Computed values

(001) KCl3 surface (space group P-1, No. 2), t_film = 15.2 Å by r2SCAN => surface energy γ 0.06 J/m^2
(110) ZnAgYLa surface (space group P4mm, No. 99), t_film = 10.2 Å by r2SCAN => surface energy γ 0.97 J/m^2
(110) AlNi2Mg surface (space group P4/mmm, No. 123), t_film = 6.1 Å by mBEEF (remark: doubtful: it includes the strain energy of another functional's geometry) => surface energy γ 1.62 J/m^2
(11-20) VB3 surface (space group R-3m, No. 166), t_film = 5.8 Å by LDA (remark: doubtful: it includes the strain energy of another functional's geometry) => surface energy γ 3.91 J/m^2
(100) AuSrP surface (space group Immm, No. 71), t_film = 8.6 Å by SOGGA (remark: doubtful: it includes the strain energy of another functional's geometry) => surface energy γ 1.00 J/m^2
(001) Sn2BaO3 surface (space group Imma, No. 74), t_film = 15.4 Å by r2SCAN => surface energy γ 0.27 J/m^2
(11-20) Hf4SbAs2P surface (space group P-6m2, No. 187), t_film = 3.8 Å by r2SCAN => surface energy γ 1.00 J/m^2
(110) CaSr2BN3 surface (space group P4/mmm, No. 123), t_film = 10.4 Å by rev-vdW-DF2 (remark: doubtful: it includes the strain energy of another functional's geometry) => surface energy γ 0.64 J/m^2